Calculated properties

formula & symmetry & case & method & remark & result \\
\hline
AcFBrI & - & Cl$_\text{F}$ defect in a sheet, 1 of 9 replaced & r²SCAN+rVV10 & - & E$_{vac}$ − E$_{CBM}$ 2.90 eV \\
SrNi$_{4}$Sn$_{2}$ & I4/mcm & (101) surface, 8.2 Å slab & r²SCAN & - & surface energy σ 1.22 J/m² \\
Y2Ir3PtSi4 & P-4m2 & neutral Ir vacancy (4-fold site), 30-atom cell & r²SCAN+D3(BJ) & - & density of states within about 0.4 eV of the Fermi energy 0.420 states/eV per atom \\
RuPdO$_{4}$ & - & film, in (010) orientation,, t$_{film}$ ≈ 10 Å, surface ∥ parent {110}_tet & PBEsol+DMFT & - & largest local d moment surviving at long times in the paramagnet 1.657 Bohr magnetons; largest instantaneous d-shell magnetic moment 2.221 Bohr magnetons \\
CrPd$_{2}$Au & P4/mmm & - & GGA-PBEsol & - & transverse acoustic velocity v$_{T}$ in polycrystalline form 2.438 km/s; elastic Debye temperature θ$_{D}$ 330.7 K \\
Ni$_{5}$SiSe$_{2}$ & I4/mmm & - & HSEsol & - & density of states within about 0.2 eV of the Fermi energy 0.378 states/eV per atom \\
BeZn$_{2}$Te$_{3}$ & Imm2 & (100) surface, 6.3 Å slab & HSE12 & - & calculated E$_{g}$ (direct) 2.899 eV \\
Ti$_{4}$ZnInN$_{2}$ & P-6m2 & Va$_\text{In}^{×}$ defect, 32-atom cell, chemical potentials of the pure elements & HSE & doubtful: it includes the strain energy of another functional's geometry & ΔE$_{f}$ 2.14 eV \\